Computed values

monoclinic Ag2ZnFeO4 in P2/m, no. 10 by r²SCAN => max. atomic moment 1.66 μB, saturation magnetisation μ_0M_s 0.25 T
rhombohedral AuIn2 in R-3m, no. 166 by r²SCAN => smallest unscreened plasma frequency for any polarisation direction 4.13 eV, free-carrier plasma frequency along the direction where it is highest 4.58 eV, rms Fermi velocity 8.30 10⁵ m/s, bulk resistivity times mean free path, ρ0λ 23.9 10⁻¹⁶ Ω m², ρλ along the best axis 20.5 10⁻¹⁶ Ω m², resistivity × electron MFP, worst axis 26.1 10⁻¹⁶ Ω m²